DFT results

crystal; space group; case; theory; remark; E_surf [J/m^2]; measured
Li2ZrTeO6; R3; (2-1-13) facet; r²SCAN; -; 1.44; -
HgCdO2; C2/m; (11-1) facet; r2SCAN+rVV10; -; 0.63; -
Hf5Tl2C3; R-3m; (01-18) facet; r²SCAN; -; 2.05; -
CaPd2Au3; P6/mmm; (11-20) surface; r²SCAN; -; 1.08; -
CdSnN2; Pmc2_1; (010) facet; r²SCAN; -; 0.95; -
MnNb8Mo3O32; P1; (01-2) surface; r²SCAN; -; 0.50; -
Ba3Ge2B6O16; P-1; (110) surface; r²SCAN; may be polar; 0.82; -
A15 W; -; (221) facet; r²SCAN; -; 3.91; W (Im-3m): mean surface energy 2.9 J/m² (crystal-vapour)
rock-salt CaSe; -; (111) facet; r2SCAN+rVV10; -; 1.13; -
α-Zn2V2O7; C2/c; (11-1) facet; r²SCAN; -; 0.55; -
Bi6TeO12; R-3; (14-50) surface; r²SCAN; -; 0.31; -
Pd16B3; C2/c; (010) facet; r²SCAN; -; 1.59; -
Sc3Rh2In3; P-62m; (20-21) facet; r²SCAN; -; 1.25; -
Mg5Ag3; I4/mcm; (001) facet; r²SCAN; -; 0.92; -
Ta2Ge; I4/mcm; (111) facet; r²SCAN; -; 2.16; -
Ba4ZrO6; R-3c; (12-32) facet; r²SCAN; -; 0.75; -
TaTe4; P4/mcc; (110) facet; GGA-PBEsol; -; 0.26; -
Fe5B6; Cmmm; (101) facet; r2SCAN+rVV10; -; 2.29; -
Pd8Ge2As; C2/m; (11-2) facet; r²SCAN; -; 1.28; -
Cu2Ga2TeS3; C2; (101) facet; r²SCAN; -; 0.48; -
KNaNdTaO5; P4/nmm; (111) facet; r²SCAN; -; 0.75; -
CuTeSe; P2_13; (201) facet; r2SCAN+rVV10; -; 0.44; -
La2Bi; I4/mmm; (110) facet; r²SCAN; -; 0.77; -
LuTa3O9; P2_1/m; (101) facet; r²SCAN; -; 0.83; -